DFT results

## Li<sub>2</sub>RbBrCl<sub>2</sub> (space group Immm, no. 71)
r²SCAN+rVV10 results
enthalpy of formation: -2.11 eV/atom

## VKSe<sub>2</sub> (space group P6<sub>3</sub>/mmc, no. 194)
DFT (LDA) results
enthalpy of formation: -0.91 eV/atom

## HgZnCuBSe<sub>4</sub> (space group I-4, no. 82)
DFT (PBEsol) results
enthalpy of formation: -0.27 eV/atom

## GaAlPd<sub>10</sub>As<sub>2</sub> (space group I4/mmm, no. 139)
SCAN results
remark: doubtful: it includes the strain energy of another functional's geometry
enthalpy of formation: -0.60 eV/atom

## ZnNi<sub>4</sub>Pt (space group Cmmm, no. 65), ferromagnetic order
r²SCAN-L results
remark: doubtful: it includes the strain energy of another functional's geometry
enthalpy of formation: -0.13 eV/atom

## Ga5Al3Se5S3 (space group P3m1)
rev-vdW-DF2 results
enthalpy of formation: -0.70 eV/atom

## CrNb<sub>3</sub>N<sub>4</sub> (space group R-3m, no. 166)
SCAN+rVV10 results
remark: doubtful: it includes the strain energy of another functional's geometry
enthalpy of formation: -1.08 eV/atom

## HfZrBa<sub>2</sub>O<sub>6</sub> (space group P4/mmm, no. 123)
MACE-MPA-0 (machine-learned potential) results
enthalpy of formation: -3.45 eV/atom

## Pd3Ga7 (space group Im-3m)
PET-OMat-S (machine-learned potential) results
enthalpy of formation: -0.41 eV/atom

## Sn<sub>5</sub>Ba (space group P6/mmm, no. 191)
DFT (r2SCAN) results
enthalpy of formation: -0.28 eV/atom

## Al<sub>2</sub>PtEu (space group R-3m, no. 166)
hybrid DFT (HSE06) results
enthalpy of formation: -0.86 eV/atom

## Al<sub>3</sub>InSe<sub>4</sub> (space group P6<sub>3</sub>mc, no. 186)
MACE-MPA-0+D3(BJ) (machine-learned potential) results
enthalpy of formation: -0.61 eV/atom

## Al<sub>6</sub>RhRu<sub>5</sub> (space group Cmmm, no. 65)
DFT (PBEsol) results
enthalpy of formation: -0.71 eV/atom

## AlAgCo (space group P3m1, no. 156)
PET-OMat-S (machine-learned potential) results
enthalpy of formation: 0.07 eV/atom

## PbPt<sub>10</sub>Si (space group Pmmm, no. 47)
DFT (PBEsol) results
enthalpy of formation: -0.12 eV/atom

## Ir<sub>2</sub>Ru<sub>4</sub>Nb<sub>3</sub>Hf<sub>3</sub> (space group P4/mmm, no. 123)
hybrid DFT (HSE06) results
enthalpy of formation: -0.62 eV/atom

## TaMnC (space group P-62m)
rSCAN results
remark: doubtful: it includes the strain energy of another functional's geometry
enthalpy of formation: -0.22 eV/atom

## Sn<sub>2</sub>AuNi<sub>9</sub> (space group P-3m1, no. 164)
DFT (PBEsol) results
enthalpy of formation: -0.06 eV/atom

## Mn<sub>2</sub>KS<sub>2</sub> (space group I4/mmm, no. 139)
DFT (r2SCAN) results
enthalpy of formation: -0.76 eV/atom

## CdCa (space group Pnma, no. 62)
TPSS results
remark: doubtful: it includes the strain energy of another functional's geometry
enthalpy of formation: -0.28 eV/atom

## InGaAs<sub>2</sub> (space group Pmc2<sub>1</sub>, no. 26)
SevenNet-l3i5 (machine-learned potential) results
enthalpy of formation: -0.28 eV/atom

## Al<sub>2</sub>ScInN<sub>4</sub> (space group P3m1, no. 156)
RPA@r²SCAN results
remark: doubtful: it includes the strain energy of another functional's geometry
enthalpy of formation: -1.15 eV/atom

## RbIF<sub>6</sub> (space group R-3m, no. 166)
DFT (r2SCAN) results
enthalpy of formation: -2.09 eV/atom

## SrCoMgGa2 (space group P4/mmm)
DFT (PBEsol) results
enthalpy of formation: -0.28 eV/atom